In2GaSbP2 [C2/m]
functional: rMS-RPBEl
remark: doubtful: it includes the strain energy of another functional's geometry
energy of mixing from In2GaSb3 and In2GaP3 in the C2/m structure: 8.783 meV/atom

ScHfPd6 [P63/mmc, hexagonal], neutral hafnium vacancy (V_{Hf}), 32-atom cell
functional: r²SCAN+SOC
density of states within about 0.4 eV of the Fermi level: 0.599 states/eV per atom

BaAlSnH [P3m1], (11-20) surface, 9.1 Å film
functional: r2SCAN
electron affinity: 3.3 eV

ScInS3, lanthanum substitutional on scandium (La_{Sc}) in a sheet, 1 in 4
functional: SCAN
remark: doubtful
electron affinity: 4.4 eV

SrPbTa2O7 [C2, monoclinic]
functional: r2SCAN
formation energy: -2.8 eV per atom

Hf5Ir3 [P63/mcm], Au substituting for Ir, 16.7% Au
functional: r²SCAN+SOC
density of states within about 0.4 eV of the Fermi level: 0.802 states/eV per atom

Fe2CoNi3 [P-3m1, trigonal], (11-20) surface, 7.4 Å film
functional: HSE06
remark: doubtful: the cells may be in different spin or electronic states, so their differences needn't come from the stated change
magnetic moment: 1.8 μB per atom

SrCaIr2Si2 [P4mm, tetragonal], neutral calcium antisite on the strontium site (Ca_{Sr}), 24-atom cell
functional: LDA
density of states within about 0.4 eV of the Fermi level: 0.470 states/eV per atom

ZrTi2C3 [I4/mmm, tetragonal]
functional: HSE06
density of states within about 0.2 eV of the Fermi level: 0.098 states/eV per atom

K2NbSnO6 [Fm-3m, cubic], neutral niobium antisite on the tin site (Nb_{Sn}), 40-atom cell, from the pure elements
functional: HSE06
remark: doubtful: it includes the strain energy of another functional's geometry
formation energy: -7.1 eV

Zr3Co2Zn [P4/mmm, tetragonal], neutral cobalt antisite on the zirconium site (Co_{Zr}) (next to 8 Co and 6 Zr), 24-atom cell
functional: HSE06
remark: doubtful: the cells may be in different spin or electronic states, so their differences needn't come from the stated change
density of states within about 0.4 eV of the Fermi level: 0.453 states/eV per atom
net spin moment of the cell: 10.41 μB

zinc-blende ZnS [F-43m], Ge substituting for Zn, 1 in 16
functional: SevenNet-l3i5 (machine-learned potential)
substitution energy: 2.0 eV

HfTiTaPd [P4mm, tetragonal], (110) surface, 9.1 Å film
functional: HISS
remark: doubtful: it includes the strain energy of another functional's geometry
surface energy: 2.1 J/m²

Nb2Mo8CuPtAl4 [Cm, monoclinic]
functional: r2SCAN
formation energy: -0.2 eV per atom

stannite Cu2HgGeTe4 [I-42m, tetragonal]
functional: r2SCAN
lattice constant a: 6.187 Å
lattice constant c: 11.99 Å
density: 6.591 g/cm³
mean distance to the nearest neighbour: 2.613 Å
shortest distance between two atoms: 2.569 Å
expt.: a = 6.114, c = 11.928 Å (tetragonal), density = 6.743 g/cm³ (tetragonal, calculated from X-ray cell)

Zr6NO [R-3, rhombohedral], arsenic substitutional on nitrogen (As_{N}), 1 in 4
functional: PBEsol
density of states within about 0.4 eV of the Fermi level: 0.698 states/eV per atom

HfZr2S2Te3Se [Cm]
functional: HSE06+D3(BJ)
formation energy: -1.4 eV per atom

AuAg2In [P-3m1, trigonal], (11-20) surface, 9.1 Å film
functional: r2SCAN
density of states within about 0.2 eV of the Fermi level: 0.314 states/eV per atom

CaSb3 [C2/m], neutral Sb vacancy (5-fold site), 32-atom cell
functional: rMS-RPBEl
density of states within about 0.4 eV of the Fermi level: 0.247 states/eV per atom

ordered CdS0.75Te0.25 [P-4m2, tetragonal], neutral cadmium vacancy (V_{Cd}) (next to 2 S and 2 Te), 32-atom cell, from the pure elements
functional: LDA
remark: doubtful: it includes the strain energy of another functional's geometry
formation energy: 2.8 eV

ThCr2Si2-type BaRu2As2, (101) surface, 3.9 Å film
functional: r2SCAN
mean distance to the nearest neighbour: 2.589 Å
distance between the film's outermost nuclei: 2.850 Å
shortest distance between two atoms: 2.345 Å

RuCu3Al4 [P4/mmm, tetragonal], neutral copper vacancy (V_{Cu}) (site 2 of 3), 32-atom cell, from the pure elements
functional: r²SCAN+D3(BJ)
formation energy: 0.6 eV

YPtNi [P-62m], (10-10) surface, 17.6 Å film
functional: PET-OMat-S (machine-learned potential)
surface energy: 1.5 J/m²

Co4Pd3 [Immm], (010) surface, 8.8 Å film
functional: r2SCAN
density of states within about 0.2 eV of the Fermi level: 0.801 states/eV per atom
spin polarisation near the Fermi level: -61.84 %
largest spin moment on one atom: 2.150 μB

W3Pd13 [Amm2, orthorhombic]
functional: PBEsol
density of states within about 0.4 eV of the Fermi level: 0.775 states/eV per atom

SrCu2GeS4 [P3221, trigonal], neutral hydrogen interstitial (H_{i}), 24-atom cell, from the pure elements
functional: r2SCAN
formation energy: 1.0 eV

MnSnSb2O8 [Cmmm]
functional: PBEsol
remark: not the ground state
volume: 12 Å³ per atom

YMn7O12 [Im-3, cubic]
functional: PBEsol+DMFT
remark: not the ground state
largest lasting moment of a d shell in the paramagnet: 3.957 μB
largest instantaneous moment of a d shell: 4.034 μB

Ba3CaZn4Sn4 [C2/m, monoclinic]
functional: optB88-vdW
remark: doubtful: it includes the strain energy of another functional's geometry
energy of mixing from BaZnSn and CaZnSn in the P63/mmc structure: 15.78 meV/atom

Hf2CSn [R-3m], Zr substituting for Hf, 1 in 14
functional: HSE06
substitution energy: -0.2 eV

Ga2AlN3 [C2221, orthorhombic], (110) surface, 8.5 Å film
functional: LDA
remark: doubtful: it includes the strain energy of another functional's geometry
surface energy: 3.7 J/m²

B7N5P2 [R3m], Si substituting for P (site 2 of 2), 12.5% Si
functional: PBEsol+D3(BJ)
remark: doubtful: the result may owe much to the strain of another method's geometry
density of states within about 0.4 eV of the Fermi level: 0.072 states/eV per atom